DFT results

LDA predicts that a sheet of BiTeCl (P6<sub>3</sub>mc, no. 186) (1-layer slab) (remark: doubtful) has an ionization potential (IP) of 7.07 eV.
HSE06@PBE gives a (010) film of HfSnO<sub>4</sub> (film thickness ca. 7 Å, Miller indices {100} referred to the underlying tetragonal lattice) an ionization potential (IP) of 8.96 eV.
PBEsol gives the (010) facet of fergusonite YNbO<sub>4</sub> (C2/c, no. 15) (film thickness 16.4 Å) an ionization potential (IP) of 7.12 eV.
Measurements on SnO2 (P42/mnm) find an ionisation energy of 7.9 eV. PBE predicts that the (0001) facet of SnO<sub>2</sub> (P3<sub>2</sub>21, no. 154) (film thickness 8.4 Å) has an ionization potential (IP) of 7.28 eV.
PBE predicts that the (11-20) facet of Sr<sub>2</sub>N (R-3m, no. 166) (film thickness 7.6 Å) has an ionization potential (IP) of 1.93 eV.
TPSS gives the (10-10) facet of HfSiO<sub>4</sub> (P6<sub>3</sub>mc, no. 186) (film thickness 5.1 Å) an ionization potential (IP) of 7.64 eV.
PBE+D3 predicts that a sheet of BiSbTe3 (R3m) (3 layers) (remark: doubtful) has an ionization potential (IP) of 4.69 eV.
PBE+D3(BJ) gives a sheet of Bi<sub>3</sub>SbTe<sub>6</sub> (Cm, no. 8) (2-layer-thick film) (remark: doubtful) an ionization potential (IP) of 4.93 eV.
As measured, InSb (F-43m) has an ionisation energy of 4.8 eV (sum of gap and electron affinity). PBE predicts that the (11-20) facet of wurtzite InSb (film thickness 9.4 Å) has an ionization potential (IP) of 4.78 eV.
In experiments on ZnSe (F-43m), the ionisation energy is 6.7 eV (sum of band gap and electron affinity). r2SCAN predicts that the (10-10) facet of 4H-ZnSe (film thickness 10.3 Å) has an ionization potential (IP) of 5.81 eV.
PBE+D3(BJ) predicts that a sheet of Bi2SSeTe (R3m) (1 layer) (remark: doubtful) has an ionization potential (IP) of 5.92 eV.
PBE gives the (010) facet of InGaS<sub>3</sub> (Cm, no. 8) (film thickness 7.7 Å) an ionization potential (IP) of 6.33 eV.
PBEsol predicts that the neutral Se vacancy in a sheet of ordered In<sub>0.5</sub>Ga<sub>0.5</sub>Se<sub>0.5</sub>Te<sub>0.5</sub> (simulation box of 36 atoms) (remark: doubtful) has an ionization potential (IP) of 4.90 eV.
revPBE+D3(BJ) gives the (100) facet of ordered Ge<sub>0.5</sub>Si<sub>0.5</sub>O<sub>2</sub> (Pmn2<sub>1</sub>, no. 31) (film thickness 8.3 Å) an ionization potential (IP) of 6.79 eV.
PBEsol gives the (010) facet of ordered MgSe<sub>0.75</sub>Te<sub>0.25</sub> (Cm, no. 8) (film thickness 4.3 Å) an ionization potential (IP) of 6.30 eV.
HSE06@PBE predicts that the (100) facet of IrSbTe (Pca2<sub>1</sub>, no. 29) (film thickness 6.4 Å) has an ionization potential (IP) of 5.17 eV.
LDA gives the (11-20) facet of ordered MgS<sub>0.5</sub>Se<sub>0.5</sub> (R-3m, no. 166) (film thickness 9.4 Å) an ionization potential (IP) of 4.81 eV.
r2SCAN predicts that the (001) surface of TiMoN2O2 (C2/m) (18.9 Å film) has an ionization potential (IP) of 6.61 eV.
HSE06@PBE gives the (100) facet of Ga<sub>6</sub>P<sub>3</sub>Sb<sub>2</sub>As (C2, no. 5) (film thickness 18.4 Å) an ionization potential (IP) of 5.18 eV.
WC predicts that the (11-20) facet of CuYOS (R3m, no. 160) (film thickness 7.6 Å) has an ionization potential (IP) of 4.09 eV.
In experiments on SiO2 (amorphous), the ionisation energy is 9.4 eV. HSEsol gives the (110) facet of beta-cristobalite SiO<sub>2</sub> (I-42d, no. 122) (film thickness 5.3 Å) an ionization potential (IP) of 8.81 eV.
HSE06@PBE gives the (11-20) surface of GaAlSb2 (R3m) (13.2 Å film) an ionization potential (IP) of 4.93 eV.
PBEsol predicts that the (010) surface of GeSc2Se2Te2 (Imm2) (5.7 Å film) has an ionization potential (IP) of 5.01 eV.
rSCAN gives the (11-20) facet of 2H-AlP (film thickness 11.6 Å) an ionization potential (IP) of 6.11 eV.